ordered Cd₀.₅Zn₀.₅S₀.₇₅Se₀.₂₅ in Pm was studied in PBEsol (remark: doubtful), where its static dielectric constant equals 10.
Within PBEsol, NaCaP in F-43m is found to have a static dielectric constant of 10.
Within r2SCAN, Si₂GeO₆ in Cm is found to have a static dielectric constant of 10.
Measurements on SbO2 (Pna21) find a static permittivity of 10.1 (at about 2 MHz). Within PBEsol, clinocervantite (SbO₂) is found to have a static dielectric constant of 22.
ordered Rb₀.₅Cs₀.₅NaSe₀.₅S₀.₅ in Imm2 was studied in PBEsol, where its static dielectric constant equals 10.
Within PBEsol, ordered KNa₀.₅Li₀.₅ZnO₂ in Cm (on the lattice of Rb2NaLiZn2O4) is found to have a static dielectric constant of 16.
Experiment gives SnSe2 (P-3m1) a static permittivity of 10 (along c, infrared reflectivity). SnSe2 in I-42d was studied in r2SCAN, where its static dielectric constant equals 10.
LiCd₂AlO₄ (lithium cadmium aluminum oxide) in I4̄2m (on the lattice of LiZn2AlO4) was studied in r2SCAN, where its static dielectric constant equals 7.
BeZn3S4 in P-4m2 was studied in r2SCAN, where its static dielectric constant equals 8.
Within PBEsol, ordered Ga₀.₈Al₀.₂P₀.₈As₀.₂ in Imm2 (+0.8% biaxial strain in the (010) plane) (remark: doubtful) is found to have a static dielectric constant of 13.
Within r2SCAN, CdGa₂Se₂Te₂ in C2 (on the lattice of MgGa2Se2Te2) is found to have a static dielectric constant of 11.
TiPt₂O₆ (titanium platinum oxide) in P3̄1m was studied in PBEsol (remark: doubtful), where its static dielectric constant equals 28.